1. TiWNi2Si2 in P21/m: LAK density of states within about 0.4 eV of the Fermi level 0.576 states/eV per atom
2. HfZn3AlGa2 in C2/m, ordered, space group C2/m, 67% unlike pairs: MS-B86bl density of states within about 0.4 eV of the Fermi level 0.286 states/eV per atom
3. MgZr2Pt9 in P4/mmm, +1% biaxial strain in the (110) plane: HSE06 density of states within about 0.4 eV of the Fermi level 0.438 states/eV per atom, energy relative to the unstrained cell 3.961 meV/atom, mean in-plane stress, positive in tension 3.966 GPa
4. Ta2TiWCo8 in P-4m2: LDA density of states within about 0.4 eV of the Fermi level 1.582 states/eV per atom, spin polarisation near the Fermi level -8.73 %, largest spin moment on one atom 0.334 μB
5. WVS2Te2 in P-6m2, ↑↓↑↓ spin stacking of (10-10) planes: rev-vdW-DF2 density of states within about 0.4 eV of the Fermi level 0.716 states/eV per atom, largest spin moment on one atom 0.120 μB, energy relative to the ferromagnetic start 3.95 meV per V atom
6. MgCd3Ta2Pd18 in I4mm: HSE06 density of states within about 0.4 eV of the Fermi level 0.398 states/eV per atom
7. V2MoSe6 in P1, atomic ordering with P1 symmetry: r²SCAN+D3(BJ) density of states within about 0.4 eV of the Fermi level 0.432 states/eV per atom, energy relative to the C2/m order 1.455 meV/atom
8. Pd3Te8 in R-3, pressure: 2 GPa: PBEsol density of states within about 0.4 eV of the Fermi level 0.487 states/eV per atom
9. ZrPt4Se8Te2 in P3m1, lattice parameters set to VPt4Se8Te2 values: r²SCAN+D3(BJ) density of states within about 0.4 eV of the Fermi level 0.250 states/eV per atom, shear modulus (Hill average) 32.76 GPa, Young's modulus (Hill average) 81.96 GPa, elastic constant C11 165.7 GPa, elastic constant C12 53.96 GPa, elastic constant C13 35.26 GPa
10. SnReS3Se in C2/m: SG4 density of states within about 0.4 eV of the Fermi level 0.256 states/eV per atom
11. C10H6Cl2AuI4N2 in P-1: vdW-DF2 density of states within about 0.4 eV of the Fermi level 0.112 states/eV per atom
12. Mg4BC in P3m1: PBEsol density of states within about 0.4 eV of the Fermi level 0.286 states/eV per atom
13. VO2 in Pa-3: PBEsol density of states within about 0.4 eV of the Fermi level 0.654 states/eV per atom, spin polarisation near the Fermi level 96.50 %, largest spin moment on one atom 0.891 μB
14. HfZr2PdNi3Sb4 in Pm, biaxial ε_∥ = +1.6%, (001) plane: TPSS density of states within about 0.4 eV of the Fermi level 0.493 states/eV per atom
15. MnPd4Ag in P-1, lattice parameters set to MnPd4Cu values: PBEsol density of states within about 0.4 eV of the Fermi level 0.774 states/eV per atom, largest spin moment on one atom 3.774 μB
16. Pd3CuSn2Sb6 in R-3: PBEsol density of states within about 0.4 eV of the Fermi level 0.478 states/eV per atom
17. HfNbSnS6 in P312: SCAN+rVV10 density of states within about 0.4 eV of the Fermi level 0.230 states/eV per atom
18. U4B3C5 in Pmm2, +2.4% strain applied along the [100] axis: HSE06 density of states within about 0.4 eV of the Fermi level 0.672 states/eV per atom
19. SnSTe in F-43m: revTPSS density of states within about 0.4 eV of the Fermi level 0.329 states/eV per atom
20. NiVO4 in P2/c, -1.5% uniaxial strain along [010]: PBEsol density of states within about 0.4 eV of the Fermi level 0.437 states/eV per atom, spin polarisation near the Fermi level 32.71 %, largest spin moment on one atom 0.581 μB, energy relative to the unstrained cell 1.558 meV/atom, uniaxial stress, positive in tension -3.554 GPa
21. Ti3ZrRu4 in C2/m, on the lattice of Hf3ZrRu4: PBEsol density of states within about 0.4 eV of the Fermi level 0.391 states/eV per atom
22. CrTa4NbB6 in P2/m, on the lattice of CrTa4NbC6: r²SCAN+rVV10 density of states within about 0.4 eV of the Fermi level 0.251 states/eV per atom
23. Pb2CdSnTe4 in Cccm, under uniaxial strain of +1.6% in the [100] direction, other dimensions fixed: mBEEF density of states within about 0.4 eV of the Fermi level 0.093 states/eV per atom
24. Y7Ni2TeSe in Imm2, +1% strain applied along the [001] axis: LDA (remark: doubtful: the average over energy may be far from the value at the Fermi level itself, and can even change the other way) density of states within about 0.4 eV of the Fermi level 0.938 states/eV per atom
25. TaTiPtAl3 in P-3m1, ordered, space group P-3m1, 62% unlike pairs: vdW-DF3-opt1 density of states within about 0.4 eV of the Fermi level 0.683 states/eV per atom
26. ZrTa2Fe3 in P4/mmm, NSP calculation: r2SCAN density of states within about 0.4 eV of the Fermi level 0.912 states/eV per atom, energy relative to the ferromagnetic start 249.1 meV per Fe atom
27. Ag2Sb2MnSe6 in C2/m: EV93 density of states within about 0.4 eV of the Fermi level 0.398 states/eV per atom, spin polarisation near the Fermi level 39.38 %, largest spin moment on one atom 4.003 μB
28. VZn2 in C2/m, lattice parameters set to VAu2 values: r2SCAN (remark: doubtful) density of states within about 0.4 eV of the Fermi level 0.509 states/eV per atom
29. TaNbSe in I4mm: HSE03 density of states within about 0.4 eV of the Fermi level 0.506 states/eV per atom
30. Rb2NaTa3S9 in P-3m1: r2SCAN density of states within about 0.4 eV of the Fermi level 0.284 states/eV per atom
31. Mo10CuRhAl4 in I-42m: N12 density of states within about 0.4 eV of the Fermi level 0.635 states/eV per atom
32. AgAu5In4Sb4 in P-1, pressure: 6 GPa: PBEsol density of states within about 0.4 eV of the Fermi level 0.333 states/eV per atom